Computed values

formula	space group	system	theory	remark	²⁹Si principal hyperfine coupling constant (smallest in magnitude) [MHz]	²⁹Si principal hyperfine coupling constant (intermediate in magnitude) [MHz]	largest-magnitude principal value of the ²⁹Si hyperfine tensor [MHz]
4H-SiC	P63mc	O on C's site next to Si on C's site, 4H polytype, charge +1, spin 1/2, on the hexagonal site of C and the quasi-cubic site of C, about Cs symmetry, nucleus: Si with 4 Si at 2.15 to 2.20 Å, part of the defect, 3.12 Å from the atom with the most spin	hybrid DFT (HSE06)	this charge is never the stable one; the isotropic part lacks core polarization	2.81	4.13	4.58